a-InGaZnO (In:Ga:Zn = 1:2:1), O atom (neighbours Ga at 1.82 Å (which has 4 O), Ga at 1.94 Å (5 O), In at 2.05 Å (5 O)), no defects, quench #7, broadening = 1 eV, energy calibrated to expt. ZnO peak | r²SCAN with a full core hole (remark: such values missed their lab check; a learned potential made the glass) | E_onset (O K-edge, σ = 0.25 Mb): 532.35 eV | O K-edge XAS centroid (528–548 eV): 538.85 eV | oxygen K-edge absorption peak energy (1st of 3 peaks): 534.9 eV | photon energy of O K-edge absorption peak 2 of 3: 537.9 eV | energy of the 3rd of 3 absorption maxima at the oxygen K edge: 542.2 eV
amorphous InGaZnO4 (cooled at 3 K/ps), hydroxyl's O at interstitial H (charge +1) | r²SCAN with a full core hole (remark: such values missed their lab check; a learned potential made the glass; some sites include a lasting rearrangement of the glass) | average O K-edge XAS onset for the 4 atoms with 1 In and 1 Ga nearest neighbors (σ_abs = 0.25 Mb, 1 eV broadening, calibrated against the measured peak of ZnO): 533.42 eV | ⟨E_onset⟩ of the O K edge (mean of 3 sites coordinated to 1 In + 1 Ga + 1 Zn, σ_abs = 0.25 Mb, broadening 1 eV, aligned to exp. ZnO peak): 533.54 eV | average O K-edge XAS onset for the 3 atoms with 1 In and 1 Zn nearest neighbors (σ_abs = 0.25 Mb, 1 eV broadening, calibrated against the measured peak of ZnO): 533.21 eV | average O K-edge XAS onset for the 4 atoms with 1 In and 2 Zn nearest neighbors (σ_abs = 0.25 Mb, 1 eV broadening, calibrated against the measured peak of ZnO): 533.76 eV | centroid of the O K-edge X-ray absorption spectrum between 528 and 548 eV, broadened by 1 eV, aligned to the experimental peak of ZnO and averaged over 33 sites: 539.41 eV | O K-edge XANES centroid energy (min. of 33 sites, range 528–548 eV, broadening 1 eV, calibrated to the expt. ZnO peak): 538.93 eV